Density: calculated and measured

Y3CuSnS7 (P63)
- calculated, r2SCANh: 4.37 g/cm³
- calculated, DFT (r2SCAN): 4.35 g/cm³
- calculated, hybrid DFT (HSE06): 4.383 g/cm³
- experiment: 4.468 g/cm³ (hexagonal, calculated from X-ray cell)

γ-In2S3 (P-3m1)
- calculated, HSE06+D3: 4.98 g/cm³
- calculated, DFT (r2SCAN): 4.58 g/cm³
- calculated, optB86b-vdW: 4.73 g/cm³
- experiment: 4.75 g/cm³ (γ, layered, stabilised with As)

NiCl2·4H2O (P21/c)
- calculated, r2SCAN+U+rVV10: 2.34 g/cm³
- experiment: 2.217 g/cm³ (monoclinic, 295 K, flotation)

K4CdCl6 (R-3c)
- calculated, hybrid DFT (HSE06): 2.458 g/cm³
- calculated, r2SCAN+rVV10: 2.61 g/cm³
- experiment: 2.655 g/cm³ (single crystal, 293 K, flotation)

anhydrite-type NaClO4
- calculated, DFT-PBE: 2.34 g/cm³
- calculated, DFT-PBEsol: 2.476 g/cm³
- calculated, DFT (r2SCAN): 2.57 g/cm³
- experiment: 2.52 g/cm³ (298 K)

TiO2 (I4/m)
- calculated, DFT-PBE: 3.63 g/cm³
- calculated, DFT-PBEsol: 3.747 g/cm³
- experiment: 3.46 g/cm³ (hollandite TiO2(H))

hcp Re
- calculated, DFT-PBE: 20.71 g/cm³
- calculated, DFT (r2SCAN): 21.04 g/cm³
- calculated, DFT-PBEsol: 21.24 g/cm³
- experiment: 21 g/cm³ (hexagonal, 293.15 K)
- experiment: 20.8 g/cm³ (298 K)
- experiment: 21010 kg/m³, or 21.01 g/cm³ (hcp)
- experiment: 21.02 g/cm³ (at STP)

CoCr2O4 spinel
- calculated, DFT-PBE: 5.17 g/cm³
- calculated, DFT (r2SCAN): 5.24 g/cm³
- calculated, DFT-PBEsol: 5.297 g/cm³
- experiment: 5.14 g/cm³ (298 K)
- experiment: 5.26 g/cm³ (spinel, X-ray density)
- experiment: 5.2 g/cm³ (spinel, X-ray density)
- experiment: 5.24 g/cm³ (spinel, X-ray density)